Simulation summary

RPBE gives AlSbTeZn [R3m, #160] (compare: mixture) a band gap in RPBE of 1.00 eV.